At the r²SCAN+rVV10 level, a Fe-on-Cu substitution in stannite Cu2ZnGeS4 in I-42m (1 in 10) shows an energy of substitution of 0.58 eV.
According to r²SCAN+rVV10, a Sc-on-Co substitution in inverse Heusler Fe2CoGe (1 in 8) has an energy of substitution of 0.48 eV.
At the HSE level, B substituting for C in Cr2GaC MAX phase in P63/mmc (12.5% B) shows a density of states N(E) averaged over approximately E_F ± 0.4 eV of 0.323 states/eV per atom.
At the PET-OMat-S (machine-learned potential) level, a neutral Pt-on-S antisite in HfPtS2Se2 in P-3m1 (24-atom cell, from the pure elements) (remark: doubtful: it includes the strain energy of another functional's geometry) shows an E_f of 1.66 eV.
According to GGA-PBEsol, Mn2CoGe in P4/mmm has a density of states N(E) averaged over approximately E_F ± 0.4 eV of 0.915 states/eV per atom, a spin polarization near the Fermi level of -7.12 % and a largest on-site spin moment of 2.211 μB.
According to HSE, a neutral Ga vacancy (4-fold site) in La2Pd4Ga3Al in P-4m2 (30-atom cell, from the pure elements) (remark: doubtful: it includes the strain energy of another functional's geometry) has an E_f of 1.85 eV.
According to MS-B86bl, CrB-type NiB has a density of states N(E) averaged over approximately E_F ± 0.4 eV of 0.294 states/eV per atom.
According to SOGGA, the (010) surface of Ge2Si5C in Cm (9.2 Å film) has an E_vac − E_CBM of 4.59 eV.
At the r²SCAN level, a neutral vacant Ag site (next to 5 Ag and 7 Pt) in Pt2Ag in P3 (36-atom cell) shows a density of states N(E) averaged over approximately E_F ± 0.4 eV of 0.799 states/eV per atom.
According to PET-OMat-S (machine-learned potential), V2Ir3Zn in P4/mmm (remark: without LO-TO splitting) has a highest Γ-point phonon frequency of 283 cm⁻¹.
According to r²SCAN, neutral Ga on the N site in Sc7Ga3N2 in Cmmm (24-atom cell) has a density of states N(E) averaged over approximately E_F ± 0.4 eV of 0.581 states/eV per atom.
At the r²SCAN level, Nb5W4Mo in P4/mmm shows a unit-cell edge length a of 3.223 Å, a cell length c of 16.17 Å, a mass per unit volume of 12.81 g cm⁻³, a mean NN distance of 2.792 Å and a minimum interatomic distance of 2.788 Å.
According to DFT-LDA, the TaPt (101) surface in P4/mmm (4.6 Å film) (remark: doubtful) has a density of states N(E) averaged over approximately E_F ± 0.2 eV of 1.031 states/eV per atom.
According to GGA-PBEsol, a Ge-on-In substitution in Li2InAlSe4 in I-42m (1 in 4) (remark: doubtful) has a total spin moment per cell of 0.107 μB and a largest on-site spin moment of 0.020 μB.
At the PBEsol+DMFT level, NbMoPt4 in Pmmm shows a calculated energy gap of 0.00 eV.
At the TASK level, chalcopyrite CdGeP2 shows a median optical transition energy E_med of 4.829 eV.
At the AM05 level, neutral Cu on the Pd site (site 5 of 5) in TaPd14Cu in P4/mmm (32-atom cell, from the pure elements) (remark: doubtful: it includes the strain energy of another functional's geometry) shows an E_f of 0.12 eV.
At the HSE12s level, the Ca3Zn2Si4 (010) surface in C2/m (4.1 Å film) shows a workfunction of 3.75 eV.
At the GGA-PBEsol level, TlSeO2F in P2_1/m shows an enthalpy of formation of -1.15 eV atom⁻¹.
At the r²SCAN level, RbMoTeO6 in P312 shows an enthalpy of formation of -1.73 eV atom⁻¹.
According to HISS, the BeZn3SeTe3 (010) surface in Cm (8.3 Å film) has a calculated direct band gap of 3.237 eV.
According to GGA-PBEsol, neutral Ti on the As site in BaTiAs2O8 in P-3 (36-atom cell, from the pure elements) (remark: doubtful: the cell isn't fully relaxed) has an E_f of -2.82 eV.
At the DFT-LDA level, PdAu9Ag2 in P4/mmm shows a density of states N(E) averaged over approximately E_F ± 0.4 eV of 0.291 states/eV per atom.
At the LAK level, the KScSe2 (11-20) surface in P-3m1 (13.7 Å film) shows a calculated energy gap of 1.94 eV.